Calculated properties

crystal  space group  method  DOS at E_F [per eV per atom]
V4CN  P21/c  r²SCAN  0.53
Y6MnTe2  P-62m  r2SCAN+rVV10  0.54
Ag8In2Ga  C2/m  r²SCAN  0.28
Ba5Rh2Zn5  C2/m  r²SCAN  0.58
MnPt6In  Fm-3m  r²SCAN  0.93
ZrNiPd2  P4/mmm  r²SCAN  0.24
Ba2RhPtBi4  Amm2  r2SCAN+rVV10  0.42
Sr2Ir4SnGe3  P-4m2  r²SCAN  0.42
Ta2CrPt9  P4/mmm  r²SCAN  0.25
ZrFe5Si3  P4/mmm  r²SCAN  0.42
Pd2ZnIn  Fm-3m  r²SCAN  0.34
Fe2Co  Cmcm  r²SCAN  0.35